DFT results

Hf3NiPt2 [Cmcm, orthorhombic], (112) surface, non-spin-polarized
functional: r2SCAN
E_surf: 1.9 J m-2

LaCuS2 [P21/c], (011) surface
functional: r2SCAN
E_surf: 0.6 J m-2

MoTe15O48 [R-3, rhombohedral], (11-20) surface
functional: r2SCAN
E_surf: 1.3 J m-2

ScGa3Al2 [P4/mmm], (112) surface
functional: r2SCAN
remark: perhaps lowered by a distortion
E_surf: 0.9 J m-2

β-bismuth ferrite, (120) surface
functional: r2SCAN+U
E_surf: 0.8 J m-2

Rh3Sn [Pm-3m], (221) surface
functional: r2SCAN
E_surf: 1.6 J m-2

AlGeTe [P-3m1, trigonal], (0001) surface
functional: r2SCAN+rVV10
E_surf: 0.1 J m-2

Fe3Al4 [C2/m, monoclinic], (20-1) surface
functional: r2SCAN
E_surf: 1.9 J m-2

ordered CoGa0.5Al0.5 [Fm-3m, cubic], (110) surface
functional: r2SCAN
E_surf: 2.0 J m-2

Sr5Ge3 [I4/mcm, tetragonal], (001) surface
functional: r2SCAN
E_surf: 0.7 J m-2

CdSb2O6 [P312, trigonal], (20-21) surface
functional: r2SCAN
remark: may be polar
E_surf: 1.2 J m-2

LiCaAlN2 [Pmc21, orthorhombic], (010) surface
functional: r2SCAN
E_surf: 0.8 J m-2

NbNi2Cu2 [Cmcm, orthorhombic], (010) surface, non-spin-polarized
functional: r2SCAN
E_surf: 1.7 J m-2

AlIr2O6 [P21/c, monoclinic], (011) surface
functional: r2SCAN
E_surf: 1.9 J m-2

Ac2MgHfSe6 [P21/c, monoclinic], (10-1) surface
functional: r2SCAN+rVV10
E_surf: 0.8 J m-2

RbAgTe [P-1, triclinic], (100) surface
functional: r2SCAN+rVV10
E_surf: 0.3 J m-2

Pt3AuSi [P4/nmm], (112) surface
functional: r2SCAN
E_surf: 1.6 J m-2

Sc4TaC4 [C2/m], (100) surface
functional: PBEsol
E_surf: 1.4 J m-2

Sr2CaF6 [P-3m1, trigonal], (01-11) surface
functional: r2SCAN+rVV10
E_surf: 0.5 J m-2

WPt2 [Cmcm], (001) surface
functional: r2SCAN
E_surf: 2.1 J m-2

Y3AsSe3 [Pm-3m], (210) surface
functional: r2SCAN+rVV10
remark: may be polar
E_surf: 1.0 J m-2

SnMoO4 [P213, cubic], (211) surface
functional: r2SCAN
E_surf: 0.3 J m-2

Ba2BiInO6 [Fm-3m, cubic], (210) surface
functional: r2SCAN
E_surf: 1.2 J m-2

GaB3As4 [I-42m, tetragonal], (110) surface
functional: r2SCAN+rVV10
E_surf: 1.3 J m-2

Pd7PtIn2Al2 [Pm, monoclinic], (013) surface
functional: r2SCAN+rVV10
E_surf: 1.7 J m-2

CaCo2O4 [P2/m], (110) surface, no spin
functional: r2SCAN+rVV10
E_surf: 1.9 J m-2

Ba6La2Al3IrO15 [Cmc21, orthorhombic], (110) surface
functional: r2SCAN
E_surf: 1.0 J m-2

ordered In2Se2.5S0.5 [C2/m, monoclinic], (110) surface
functional: r2SCAN+rVV10
E_surf: 0.3 J m-2

rock-salt lanthanum nitride [Fm-3m, cubic], (100) surface
functional: r2SCAN
E_surf: 0.6 J m-2

HfTa3Si2 [Cmmm], (130) surface
functional: r2SCAN
E_surf: 2.6 J m-2

aluminum antimonate (AlSbO4) [P-421m, tetragonal], (110) surface
functional: r2SCAN
E_surf: 1.4 J m-2

calcium bromide (CaBr2) [Pa-3, cubic], (111) surface
functional: r2SCAN+rVV10
E_surf: 0.3 J m-2